{"formula": "amorphous InGaZnO4 (cooled at 3 K/ps)", "case": "O atom (bonded to 2 Ga and 1 Zn; 3.57 Å from the defect) at an O vacancy (charge 0; the missing O was bonded to 1 In, 1 Ga and 1 Zn; nearest metals Ga at 1.5 Å, Zn at 1.8 Å, In at 1.8 Å, In at 3.4 Å and Zn at 3.4 Å)", "xc": "HSE06 on r2SCAN geometries", "remark": "such values missed their lab check; a learned potential made the glass", "electric quadrupole coupling constant C_Q of the O-17 nucleus [MHz]": 4.66}